First-principles data

| formula | case | functional | remark | emission width at 0 K (electron capture at charge +5) [eV] |
|---|---|---|---|---|
| monoclinic hafnium dioxide | interstitial tantalum atom, spin magnetic moments of 0 and 1 μB in charge states +5 and +4, respectively | DFT (r2SCAN) | the same atoms are lower as another defect; an unsure charge correction; such values missed their lab check | 0.50 |